aqueous-phase [La(H2PO4)2(H2O)6]+ (square antiprismatic, singlet, ligand bound by 2 phosphoryl O, protonated at phosphoryl O ×4; ligand, in any protonation state: phosphate) was studied in B3LYP-D4/C-PCM with 12 explicit outer waters, where its avg. d(La–O_phosphoryl) equals 2.498 Å, its mean lanthanum–oxygen distance for inner-sphere water ligands equals 2.663 Å, its total number of HBs donated to the outer solvating waters equals 11 and its number of hydrogen bonds accepted from outer-sphere water molecules equals 8.